First-principles data

wolframite-type gallium orthotantalate (space group P2/c), -0.5% uniaxial strain along [100] by DFT-HSE06 -> calculated minimum direct band gap 5.389 eV